{"formula": "CoFe7", "sg": "Im-3m, #229", "xc": "WC", "DOS near EF (about ±0.4 eV) [states/eV per atom]": 0.775, "electron spin polarization in an energy window around EF [%]": 20.05, "highest spin magnetic moment among all atomic sites [μ_B]": 2.420}
{"formula": "MgBe3", "sg": "P-6m2, #187", "xc": "DFT-PBE", "DOS near EF (about ±0.4 eV) [states/eV per atom]": 0.156}
{"formula": "rock-salt HfN", "sg": "Fm-3m", "case": "Ta substituting for Hf, 1 in 16", "xc": "DFT-PBEsol", "remark": "doubtful", "DOS near EF (about ±0.4 eV) [states/eV per atom]": 0.278}
{"formula": "Pt2Se3Te", "sg": "P3m1, #156", "case": "Fe atom occupying a Pt lattice site (next to 3 Se and 3 Te), doped with 25% iron", "xc": "rev-vdW-DF2", "DOS near EF (about ±0.4 eV) [states/eV per atom]": 0.638, "electron spin polarization in an energy window around EF [%]": -10.10, "net spin magnetic moment per cell [μ_B]": 1.73, "highest spin magnetic moment among all atomic sites [μ_B]": 1.865}
{"formula": "Al4NiPtIrRu", "sg": "Pmmm, #47", "xc": "DFT-PBE", "DOS near EF (about ±0.4 eV) [states/eV per atom]": 0.338, "ΔH_mix relative to RuPt2NiAl4 (Pmmm) and RuIr2NiAl4 (Pmmm) [meV atom⁻¹]": 3.271}
{"formula": "Co9Rh2Ir", "sg": "P-62m, #189", "xc": "revPBE", "DOS near EF (about ±0.4 eV) [states/eV per atom]": 1.089, "electron spin polarization in an energy window around EF [%]": -35.30, "highest spin magnetic moment among all atomic sites [μ_B]": 1.848}
{"formula": "Zr3Cu4Si2", "sg": "P-62m", "xc": "revTPSS", "DOS near EF (about ±0.4 eV) [states/eV per atom]": 0.414}
{"formula": "Ni2PtCo3Fe2", "sg": "Pmmm, #47", "xc": "AM05", "DOS near EF (about ±0.4 eV) [states/eV per atom]": 0.935, "electron spin polarization in an energy window around EF [%]": -43.26, "highest spin magnetic moment among all atomic sites [μ_B]": 2.792}
{"formula": "Ga3AsSb2", "sg": "P3m1, #156", "case": "Ge atom occupying a Sb lattice site (site 2 of 2), doped with 25% germanium", "xc": "LAK", "remark": "doubtful", "DOS near EF (about ±0.4 eV) [states/eV per atom]": 0.206}
{"formula": "CuZrSiP", "sg": "P4/nmm, #129", "xc": "DFT-r2SCAN", "DOS near EF (about ±0.4 eV) [states/eV per atom]": 0.161}
{"formula": "δ-WN", "case": "Sb atom occupying a W lattice site, doped with 12.5% antimony", "xc": "optB88-vdW", "DOS near EF (about ±0.4 eV) [states/eV per atom]": 0.237}
{"formula": "LiPd2Mn", "sg": "Fm-3m, #225", "xc": "DFT-r2SCAN", "DOS near EF (about ±0.4 eV) [states/eV per atom]": 0.240, "electron spin polarization in an energy window around EF [%]": -7.61, "highest spin magnetic moment among all atomic sites [μ_B]": 4.053}
{"formula": "Ru3ThB2", "sg": "P6/mmm, #191", "case": "neutral Ru-on-B antisite defect, supercell size: 36 atoms", "xc": "DFT-PBEsol", "DOS near EF (about ±0.4 eV) [states/eV per atom]": 0.642}
{"formula": "PdFeSi4", "sg": "R-3m, #166", "case": "Ag atom occupying a Pd lattice site, site fraction 1/4", "xc": "DFT (LDA)", "DOS near EF (about ±0.4 eV) [states/eV per atom]": 0.352}
{"formula": "Ge7C", "sg": "C2/m, #12", "case": "neutral interstitial C, supercell size: 32 atoms", "xc": "DFT-PBE", "DOS near EF (about ±0.4 eV) [states/eV per atom]": 0.178}
{"formula": "PtPdGe2", "sg": "Pmn2_1, #31", "xc": "DFT-PBE", "DOS near EF (about ±0.4 eV) [states/eV per atom]": 0.275}
{"formula": "Ta2Hf2CN3", "sg": "P-6m2", "case": "Mo substituting for Hf, 1 in 8", "xc": "DFT (LDA)", "DOS near EF (about ±0.4 eV) [states/eV per atom]": 0.306}
{"formula": "ZnCuO2", "sg": "P3m1, #156", "xc": "DFT-r2SCAN", "DOS near EF (about ±0.4 eV) [states/eV per atom]": 0.687}
{"formula": "PdFeZrSi2", "sg": "I-4m2, #119", "case": "W atom occupying a Zr lattice site, site fraction 1/5", "xc": "DFT-PBE", "DOS near EF (about ±0.4 eV) [states/eV per atom]": 0.623}
{"formula": "IrRhAl4", "sg": "I4/mmm", "xc": "PBE+rVV10L", "DOS near EF (about ±0.4 eV) [states/eV per atom]": 0.362}
{"formula": "Nb3Hf5C8", "sg": "P4/mmm, #123", "case": "P atom occupying a C lattice site (site 5 of 5), doped with 6.25% phosphorus", "xc": "DFT-PBEsol", "DOS near EF (about ±0.4 eV) [states/eV per atom]": 0.278}
{"formula": "Ti2ZrHfSi4", "sg": "Pm, #6", "xc": "revTPSS", "DOS near EF (about ±0.4 eV) [states/eV per atom]": 0.346}
{"formula": "tetragonal WSi2", "case": "neutral H interstitial, supercell size: 27 atoms", "xc": "DFT-PBE", "DOS near EF (about ±0.4 eV) [states/eV per atom]": 0.154}
{"formula": "Al2Ta3Ti3C4", "sg": "P-3m1, #164", "case": "Ga atom occupying an Al lattice site, doped with 16.7% gallium", "xc": "DFT-PBEsol", "DOS near EF (about ±0.4 eV) [states/eV per atom]": 0.296}